* gaseous GeF2(OH), name: difluoro(hydroxo)germanium: ωB97M-V//ωB97X-D3(BJ) proportion of Ge 4s character in the vertically ionised molecular orbital 34 %, proportion of Ge 4p character in the vertically ionised molecular orbital 22 %, proportion of F 2p character in the vertically ionised molecular orbital 20 %, proportion of O 2p character in the vertically ionised molecular orbital 18 %, proportion of the orbital losing an electron on vertical ionization that is not described by the free atoms' occupied shells 5 %, rms radius of the hole orbital for vertical ionization 1.6 Å
* gaseous GeF2Br, name: bromodifluorogermyl radical: ωB97M-V//ωB97X-D3(BJ) proportion of Ge 4s character in the vertically ionised molecular orbital 29 %, proportion of Br 4p character in the vertically ionised molecular orbital 27 %, proportion of Ge 4p character in the vertically ionised molecular orbital 23 %, proportion of F 2p character in the vertically ionised molecular orbital 17 %, proportion of the orbital losing an electron on vertical ionization that is not described by the free atoms' occupied shells 4 %, rms radius of the hole orbital for vertical ionization 1.9 Å